Zr$_4$AsTe$_5$ in C2/m, #12 was studied in r2SCAN+rVV10, where its unscreened Drude plasma energy equals 2.37 eV, its lowest principal unscreened plasma frequency equals 1.23 eV, its energy of the lowest plasmon mode equals 17.50 eV, its −Re(ε)/Im(ε) at a wavelength of 633 nm equals 0.03, its solar absorptance at zero transmittance equals 55 % and its daylight transmittance of a 10 nm film equals 40 %.